Simulation summary

crystal  case  functional  nearest-neighbour Ta–C distance, charge state 0 [Å]  off-centre displacement of the Ta atom at charge 0 [Å]
4H-silicon carbide  Ta(Si) center, at the 2a Wyckoff position with 4 C nearest neighbours, average distance 1.88 Å  DFT (r2SCAN)  2.03  0.16